DFT results

scandium orthotantalate (ScTaO₄) (P4̄m2), lattice fixed to that of VTaO₄ / PW91 / calculated E_gap 2.5 eV
cubic perovskite rubidium trifluoromanganate, ε_biax = +0.8% in the (001) plane / DFT-PBE / calculated E_gap 2.7 eV
AlCoMnSi (F4̄3m), +0.75% [111] uniaxial strain / vdW-DF-C09 / calculated E_gap 0.0 eV
Mo₃WS₅Se₃ (Pm), +3% [010] uniaxial strain / HSE06@PBE / calculated E_gap 1.2 eV
Ca₃SiS (P3m1), pressurized to 2 GPa / HSE06@PBE / calculated E_gap 1.5 eV
PbTiBa₂O₆ (P4/mmm) / DFT-PBE / calculated E_gap 0.2 eV
mullite-type Al₄Bi₂O₉, applied [001]–[010] shear of +2.25% / HSE06@PBE / calculated E_gap 4.0 eV
barium diselenide (BaSe₂) (I4/mmm) / HSE03 / calculated E_gap 1.8 eV
Al₂GaInO₆ (R3), -1% [0001] uniaxial strain / HSE06@PBE / calculated E_gap 5.0 eV
BiMn₂Cl (P3m1), pressurized to 6 GPa / AM05 / calculated E_gap 0.0 eV
Ga4NP3 (P-4m2), +4.5% shear strain between [100] and [001] / DFT (r2SCAN) / calculated E_gap 0.8 eV
GeSb2S2Te2 (R3m), on the lattice of SnSb2S2Te2 / hybrid DFT (HSE06) (remark: doubtful: the step to a band edge, which was taken from another method's bands, may not hold here) / calculated E_gap 0.2 eV